Simulation summary

NaLiSn$_{4}$Cl$_{10}$ [I422, #97]; r2SCAN; volume 26.3 Å³ per atom
MnPtCo$_{2}$ [P4/mmm, #123]; PBEsol; density of states within about 0.2 eV of the Fermi level 1.592 states/eV per atom; mean Fermi velocity 2.501 10⁵ m/s; spin polarisation near the Fermi level 57.46 %; largest spin moment on one atom 2.597 μB; orbital moment of the most magnetic element 0.088 μB
Sc$_{4}$GaSeS$_{2}$ [P2/m, #10]; SevenNet-l3i5 (machine-learned potential); volume 19.6 Å³ per atom
Ba$_{2}$MgSeO$_{6}$ [Fm-3m, #225]; revTPSS; onset of strong absorption (10 per μm) 5.634 eV; reflectance at 589 nm 14.53 %; refractive index at 589 nm 2.208; extinction coefficient at 589 nm 0.204; refractive index at 193 nm 2.427; extinction coefficient at 193 nm 0.451